Computed values

crystal, space group, case, functional, remark, formation energy [eV]
indium copper gallium oxide (InCu₃Ga₄O₈), "Pmm2, orthorhombic", "neutral vacancy on the Cu sublattice (site 2 of 3), 32-atom supercell, referenced to the pure elements", DFT-LDA, doubtful: it includes the strain energy of another functional's geometry, 0.52
lanthanum gold aluminum silicide (La₃AuAl₃Si₂), "P31m, trigonal", "neutral La antisite on the Al site, 27-atom supercell, referenced to the pure elements", PET-OMAD-S (machine-learned potential), -, 0.39
intermetallic Ni₄Ag₃In₃, "P3̄m1, trigonal", "neutral vacancy on the Ni sublattice (site 2 of 2), 30-atom supercell, referenced to the pure elements", r2SCAN meta-GGA, -, -0.08
K2TlSbCl6, R3, "neutral K vacancy (site 1 of 2), 30-atom cell, from the pure elements", DFT (PBEsol), -, 3.91
intermetallic NbRuPt₂, "P4/mmm, tetragonal", "neutral Nb antisite on the Ru site, 32-atom supercell, referenced to the pure elements", r2SCAN meta-GGA, -, -0.05
NiSe2, -, "neutral Ni-on-Se antisite in a sheet, 36-atom cell, Se-rich", r²SCAN+SOC, doubtful: it includes the strain energy of another functional's geometry, 2.52
MgCuPI, "Pmm2, orthorhombic", "neutral Cu antisite on the P site, 32-atom supercell, referenced to the pure elements", LAK, doubtful: it includes the strain energy of another functional's geometry, 1.31
Cd₃AsCl₂Br, "Pm, monoclinic", "neutral vacancy on the Cl sublattice (2-fold site), 28-atom supercell, referenced to the pure elements", DFT (PBEsol), -, 2.85
tantalum molybdenum nitride (Ta₂MoN₃), "P6̄m2, hexagonal", "neutral vacancy on the N sublattice (next to 6 Ta), 24-atom supercell, referenced to the pure elements", DFT-LDA, doubtful: it includes the strain energy of another functional's geometry, 4.83
CsRb4F5, C2/m, "neutral F vacancy (next to 1 Cs and 5 Rb), 30-atom cell, from the pure elements", SevenNet-l3i5+D3(BJ) (machine-learned potential), -, 4.57
ordered MgS₀.₅Te₀.₅, "R3m, rhombohedral", "neutral vacancy on the S sublattice, 64-atom supercell, referenced to the pure elements", DFT (PBEsol), -, 4.18
intermetallic Zr₂PdNi₃In₂, "P4̄m2, tetragonal", "neutral vacancy on the Ni sublattice (site 3 of 3), 32-atom supercell, referenced to the pure elements", PET-OMat-S (machine-learned potential), -, 0.82
NaAcTe2, R-3m, "neutral Ac interstitial, 28-atom cell, from the pure elements", DFT (PBEsol), doubtful: a label or description may not fit the structure that was computed, 0.50
ordered Sr₀.₇₅Ca₀.₂₅Al₂, "P3m1, trigonal", "neutral vacancy on the Sr sublattice (next to 12 Al and 4 Sr), 36-atom supercell, referenced to the pure elements", BEEF-vdW, doubtful: it includes the strain energy of another functional's geometry, 1.78
rubidium manganese bromide (Rb₄MnBr₆), "R3̄c, rhombohedral", "neutral vacancy on the Br sublattice, 44-atom supercell, referenced to the pure elements", r²SCAN+rVV10, doubtful: it includes the strain energy of another functional's geometry, 4.32
ordered Ga₀.₇₅Al₀.₂₅Se, "P6₃mc, hexagonal", "neutral vacancy on the Se sublattice (site 3 of 4), 48-atom supercell, referenced to the pure elements", r²SCAN+D3(BJ), -, 3.27